| compound | symmetry | system | functional | remark | result |
|---|---|---|---|---|---|
| GeIn2Sr3 | Cmcm | (021) face, outermost layer In, subsurface Sr and In | r2SCAN | - | outer atoms move out from slab middle (In) -0.04 Å |
| Nb9O25P | I-4 | O interstitial (O(i)), optimal growth conditions for forming the defect | r2SCAN with HSE06 band edges | By its imaginary polar vibration the perfect crystal would distort at 0 K, and these numbers are for the undistorted form | formation energy with Fermi level in mid gap 1.98 eV |